According to PET-MAD-S 1.6+D3(BJ) (machine-learned potential), a neutral S-on-Se antisite defect (site 7 of 7) in trigonal ordered W0.75Mo0.25S0.25Se1.75 [P3m1, no. 156] (36-atom cell, from the pure elements) has a formation energy E_f of -0.5 eV. At the DFT-PBEsol level, a neutral Cs vacancy (site 2 of 3) in Cs5Cl3Br2 [Cmmm] (30-atom cell, from the pure elements) shows a formation energy E_f of 4.6 eV. At the DFT-r2SCAN level, a neutral lattice vacancy in α-W (32-atom cell, from the pure elements) shows a formation energy E_f of 3.7 eV. As measured, W (Im-3m) has a vacancy formation energy of 3.5 eV. According to PET-OMat-S (machine-learned potential), a neutral Mg-on-Zn antisite defect (site 2 of 3) in trigonal MgCd2Zn3O6 (magnesium cadmium zinc oxide) [P3m1, no. 156] (36-atom cell, from the pure elements) has a formation energy E_f of -2.4 eV.